Task: estimate the the study of doping limits (r2SCAN, against HSE06's band edges) result for BeSnSb2 (space group I-42d).
Answer: E_CBM − E_pin for n-type doping -0.18 eV and p-type Fermi-level pinning energy above the valence-band maximum -0.33 eV

Task: estimate the the study of doping limits (r2SCAN+rVV10, against HSE06's band edges) result for HgCd2Te2Se (space group Cmc21).
Answer: E_CBM − E_pin for n-type doping -0.32 eV, p-type Fermi-level pinning energy above the valence-band maximum -0.22 eV and max(n-type doping limit below CBM, p-type doping limit above VBM) -0.22 eV

Task: estimate the the study of doping limits (r2SCAN, against HSE06's band edges) result for SrCu2GeS4 (space group I-42m).
Answer: E_CBM − E_pin for n-type doping 1.39 eV

Q: What does the study of doping limits (r2SCAN+rVV10, against HSE06's band edges) give for MgZnSn2As4 (space group I-4)?
A: The E_CBM − E_pin for n-type doping is -0.30 eV and the p-type Fermi-level pinning energy above the valence-band maximum is 0.27 eV.

Task: estimate the the study of doping limits (r2SCAN, against HSE06's band edges) result for K2HgSnTe4 (space group I-42m).
Answer: E_CBM − E_pin for n-type doping -0.317 eV

Q: What does the study of doping limits (r2SCAN, against HSE06's band edges) give for CsErZnTe3 (space group Cmcm)?
A: The E_CBM − E_pin for n-type doping is 0.39 eV, the p-type Fermi-level pinning energy above the valence-band maximum is -0.59 eV and the max(n-type doping limit below CBM, p-type doping limit above VBM) is 0.39 eV.

Q: What does the study of doping limits (r2SCAN, against HSE06's band edges) give for Zn3BeO4 (space group I-42m)?
A: The E_CBM − E_pin for n-type doping is -1.01 eV and the p-type Fermi-level pinning energy above the valence-band maximum is 0.48 eV.

Task: estimate the the study of doping limits (r2SCAN+rVV10, against HSE06's band edges) result for Al2SbP (space group I-42d).
Answer: E_CBM − E_pin for n-type doping -0.56 eV, p-type Fermi-level pinning energy above the valence-band maximum -0.31 eV and max(n-type doping limit below CBM, p-type doping limit above VBM) -0.31 eV

Task: estimate the the study of doping limits (r2SCAN, against HSE06's band edges) result for RbTbMo2O8 (space group C2/c).
Answer: E_CBM − E_pin for n-type doping 0.17 eV and p-type Fermi-level pinning energy above the valence-band maximum 1.68 eV

Q: What does the study of doping limits (r2SCAN+rVV10, against HSE06's band edges) give for BeGeAs2 (space group I-42d)?
A: The E_CBM − E_pin for n-type doping is 0.13 eV, the p-type Fermi-level pinning energy above the valence-band maximum is -0.47 eV and the max(n-type doping limit below CBM, p-type doping limit above VBM) is 0.13 eV.

Q: What does the study of doping limits (r2SCAN+rVV10, against HSE06's band edges) give for BaAg2SiTe4 (space group I222)?
A: The E_CBM − E_pin for n-type doping is 0.57 eV.

Q: What does the study of doping limits (r2SCAN, against HSE06's band edges) give for Sc2S3-type Lu2Se3?
A: The E_CBM − E_pin for n-type doping is -0.97 eV, the p-type Fermi-level pinning energy above the valence-band maximum is 0.33 eV and the lower of the n-type and p-type doping limits is -0.97 eV.